{"formula": "LaCl₂I", "sg": "P2₁/m, monoclinic", "xc": "MACE-MPA-0 (machine-learned potential)", "shear modulus (Hill average) [GPa]": 15.02, "Young's modulus (Hill average) [GPa]": 37.93, "highest zone-centre vibration of the computed cell [cm⁻¹]": 213.4, "Poisson's ratio (Hill average)": 0.263, "longitudinal speed of sound in a polycrystal [km/s]": 3.224, "transverse speed of sound in a polycrystal [km/s]": 1.828}
{"formula": "Ga₂Se₂S", "sg": "I4₁md, tetragonal", "xc": "SevenNet-0 (machine-learned potential)", "shear modulus (Hill average) [GPa]": 10.59, "Young's modulus (Hill average) [GPa]": 27.48, "elastic constant C11 [GPa]": 53.15, "elastic constant C12 [GPa]": 11.02, "elastic constant C13 [GPa]": 9.28, "elastic constant C33 [GPa]": 39.71}
{"formula": "Ti₄ZnRh", "sg": "P4/mmm, tetragonal", "case": "m/n superlattice, m = 1, n = 1", "xc": "PET-MAD-S 1.6 (machine-learned potential)", "shear modulus (Hill average) [GPa]": 58.30, "Young's modulus (Hill average) [GPa]": 151.1, "Poisson's ratio (Hill average)": 0.296, "longitudinal speed of sound in a polycrystal [km/s]": 5.632, "transverse speed of sound in a polycrystal [km/s]": 3.032, "elastic Debye temperature [K]": 402.5}
{"formula": "Au₄TiCu", "sg": "C2/m, monoclinic", "case": "m/n superlattice, m = 2, n = 2", "xc": "EAM (force field)", "remark": "doubtful: it relaxed to a cell whose proportions differ from the given one's by over 8%", "shear modulus (Hill average) [GPa]": 30.67, "Young's modulus (Hill average) [GPa]": 85.96, "Poisson's ratio (Hill average)": 0.402, "longitudinal speed of sound in a polycrystal [km/s]": 3.514, "transverse speed of sound in a polycrystal [km/s]": 1.425, "elastic Debye temperature [K]": 188.8}